Simulation summary

rhombohedral Li<sub>2</sub>BaMg<sub>2</sub>Ge<sub>2</sub> (space group No. 166) was studied in r²SCAN, where its theoretical band-gap energy equals 0.00 eV.
trigonal KPrCr<sub>2</sub>O<sub>8</sub> (space group No. 164) was studied in r²SCAN (remark: 4f levels left out), where its theoretical band-gap energy equals 3.01 eV.
Within HSE, CsScF4 (space group Pmmn) is found to have a theoretical band-gap energy of 8.59 eV.
Within r²SCAN, orthorhombic TcO<sub>2</sub>F (space group No. 74) is found to have a theoretical band-gap energy of 0.00 eV.